PBEsol gives Mo5NbW4 (P4/mmm, no. 123) (+1% [001] uniaxial strain) an E(ε) − E(0) of 1.978 meV atom⁻¹ and an axial stress under uniaxial loading (tensile positive) of 4.256 GPa.
PBEsol gives Nb2O7Sr2 (Cmc21, no. 36) ((001) in-plane biaxial strain of -4.5%) an E(ε) − E(0) of 31.86 meV atom⁻¹, an average in-plane normal stress (+ tensile, − compressive) of -7.822 GPa and a harmonic average of the effective mass of holes over crystal directions of 2.296 mₑ.
rVV10 gives C12H4I4O2S4 (P-1, no. 2) ((100) plane strained biaxially by +1%, remaining dimensions unchanged) an E(ε) − E(0) of 0.375 meV atom⁻¹ and an average in-plane normal stress (+ tensile, − compressive) of 0.330 GPa.
PET-OMat-S (machine-learned potential) gives Pd10Au2SeS (I4/mmm) (+2% uniaxial strain along [001]) an E(ε) − E(0) of 1.908 meV atom⁻¹ and an axial stress under uniaxial loading (tensile positive) of 1.893 GPa.
EAM (force field) predicts that CoTa7 (Pm-3, no. 200) ((001) in-plane biaxial strain of +0.75%) has an E(ε) − E(0) of 1.879 meV atom⁻¹ and an average in-plane normal stress (+ tensile, − compressive) of 2.244 GPa.
LDA predicts that Sb4Te3 (R-3m, no. 166) (-3% [11-20] uniaxial strain) (remark: doubtful: it relaxed to a cell whose proportions differ from the given one's by over 8%) has an E(ε) − E(0) of 4.918 meV atom⁻¹ and an axial stress under uniaxial loading (tensile positive) of -1.611 GPa.
PBEsol gives CaGe2O5 (P-1, no. 2) ((001) plane strained biaxially by -2.25%, remaining dimensions unchanged) an E(ε) − E(0) of 12.38 meV atom⁻¹ and an average in-plane normal stress (+ tensile, − compressive) of -7.986 GPa.
PET-OMat-S (machine-learned potential) predicts that RuInO4 (P21/c) (-1.5% biaxial strain in the (001) plane) has an E(ε) − E(0) of 4.227 meV atom⁻¹ and an average in-plane normal stress (+ tensile, − compressive) of -3.852 GPa.
r²SCAN+D3(BJ) gives Ga2TeS (P-3m1) (-1.6% uniaxial strain along [1-100]) an E(ε) − E(0) of 1.891 meV atom⁻¹ and an axial stress under uniaxial loading (tensile positive) of -1.481 GPa.
GFN1-xTB (tight binding) gives hexagonal close-packed Ru (+1.12% shear deformation between [1-100] and [0001]) an E(ε) − E(0) of 0.768 meV atom⁻¹ and a shear component of the stress tensor of 1.519 GPa.
LDA gives BN (F-43m, no. 216) ((111) in-plane biaxial strain of +1%) an E(ε) − E(0) of 3.881 meV atom⁻¹ and an average in-plane normal stress (+ tensile, − compressive) of 10.49 GPa.
PBEsol predicts that hexagonal-diamond Ge (P63/mmc, no. 194) (+4.5% shear deformation between [0001] and [1-100]) has an E(ε) − E(0) of 5.402 meV atom⁻¹ and a shear component of the stress tensor of 1.697 GPa.
r²SCAN+D3(BJ) predicts that β-acetonitrile (C2H3N) (Cmc21) (+3% uniaxial strain along [010]) has an E(ε) − E(0) of 0.454 meV atom⁻¹ and an axial stress under uniaxial loading (tensile positive) of 0.498 GPa.
PET-OMAD-S (machine-learned potential) gives Ni12Si7Zr2 (P-3, no. 147) ((11-20) in-plane biaxial strain of -2.4%) an E(ε) − E(0) of 11.65 meV atom⁻¹ and an average in-plane normal stress (+ tensile, − compressive) of -6.660 GPa.
r2SCAN gives Co2HfSi2 (I4/mmm, no. 139) (under uniaxial strain of +3% in the [110] direction, other dimensions fixed) (remark: doubtful) an E(ε) − E(0) of 13.17 meV atom⁻¹.
PET-OMat-S (machine-learned potential) gives NiSi (Pmmn, no. 59) (+3.6% shear deformation between [100] and [001]) an E(ε) − E(0) of 6.042 meV atom⁻¹ and a shear component of the stress tensor of 4.491 GPa.